First-principles data

Q: What does DFT-r2SCAN give for a (110)-oriented tetragonal Cu3SbSe4 surface (I-42m) (terminated by half a layer of Se over 2 Cu and, on the other side, terminated by half a layer of Se over CuSbSe2)?
A: The averaged surface energy E_surf is 0.36 J/m^2 and the mean direction-averaged surface stress (tensile positive) is 0.4 N/m.

Task: estimate the r2SCAN with HSE06 band edges result for a H interstitial (H_i) in tetragonal Ag2BeGeSe4 (I-4) (at the allowed chemical potentials that minimize its formation energy).
Answer: defect formation energy at mid-gap 1.58 eV

Q: What does DFT-r2SCAN give for the (10-10) surface of FeCoAl (P3m1) (ending in FeAl over FeCo)?
A: The E_vac − E_F is 4.2 eV.

Q: What does r2SCAN with HSE06 band edges give for a Si vacancy (V_Si) in orthorhombic CdSiAsP (I212121) (at the allowed chemical potentials that minimize its formation energy) (remark: further charges may be stable)?
A: The energy of formation for net charge -4 with the electron chemical potential at the VBM is 7.88 eV.

Q: What does r2SCAN+rVV10 with HSE06 band edges give for a Se vacancy (V_Se) in tetragonal Cd4Te2SeS (I-42m) (at the allowed chemical potentials that minimize its formation energy) (remark: further charges may be stable)?
A: The defect formation energy at mid-gap is 1.05 eV.

Q: What does DFT-r2SCAN give for the (01-12) surface of SrZr(BO3)2 (R-3) (ending in O over B, O, O and SrZr, from the bulk band edges)?
A: The EA is 2.4 eV.

Task: estimate the r2SCAN with HSE06 band edges result for a Si vacancy (V_Si) in tetragonal Zn2GeSiP4 (I-4) (at the allowed chemical potentials that minimize its formation energy).
Answer: energy of formation for net charge +2 with the electron chemical potential at the VBM 1.15 eV, energy of formation for net charge +1 with the electron chemical potential at the VBM 1.46 eV, energy of formation for net charge 0 with the electron chemical potential at the VBM 1.94 eV, energy of formation for net charge -1 with the electron chemical potential at the VBM 4.13 eV, energy of formation for net charge -3 with the electron chemical potential at the VBM 7.47 eV and energy of formation for net charge -4 with the electron chemical potential at the VBM 9.50 eV

Task: estimate the DFT-HSE06 result for a (10-10)-oriented trigonal BiB2O4F surface (P32) (terminated by O over BiF (out of BiF2) and B, from the bulk band edges).
Answer: valence band maximum below the vacuum level 8.4 eV

Task: estimate the r2SCAN+rVV10 result for a (010)-oriented orthorhombic La3BiSe6 surface (Cmc21) (terminated by 3 Se over Bi).
Answer: occupied surface-state energy referenced to the valence band top 0.26 eV and average surface stress (f_xx + f_yy)/2 (positive in tension) 0.5 N/m

Q: What does r2SCAN with HSE06 band edges give for a substitutional Ti impurity at the Al site (Ti_Al) in AlN?
A: The E_ZPL (hole capture, initial charge 0) is 3.90 eV, the reorganization energy for hole capture by the q = 0 defect is 0.80 eV, the mean phonon energy ħω for hole capture at q = 0 is 84 meV, the lower limit of the Huang-Rhys parameter for hole capture at q = 0 is 9.6, the classical energy barrier for hole capture by multiphonon emission at charge 0 is 2.98 eV and the E_em (radiative h⁺ capture, initial charge 0) is 3.10 eV.

Task: estimate the DFT-HSE06 result for a substitutional Mo impurity at the Li site (Mo_Li) in ferroelectric LiTaO3 (remark: further charges may be stable).
Answer: (+1/+2) CTL above the VBM 4.28 eV, (+1/+2) CTL below the CBM 1.13 eV, (−1/+1) CTL above the VBM 4.50 eV and (−1/+1) CTL below the CBM 0.90 eV

Task: estimate the DFT-HSE06 result for N on O's site next to interstitial H in hexagonal La2O3 (P-3m1) (remark: the host may rearrange around N_O–H_i(+6); N_O–H_i(+6) may not be converged).
Answer: spin magnetic moment in the +6 charge state 0 μB